Computed values

- Bi8Se3 (space group R-3m), (01-12) surface, ending in Bi over Bi and Se: r2SCAN+rVV10 average surface formation energy 0.56 J/m^2, mean surface stress (f_xx + f_yy)/2 (tension positive) 0.8 N/m
- CaLaIr2Ga (101) (space group Imm2), top layer half a plane of Ga, then La and, on the other side, top layer half a plane of Ga, then Ca: r²SCAN average surface formation energy 1.14 J/m^2, mean surface stress (f_xx + f_yy)/2 (tension positive) 2.2 N/m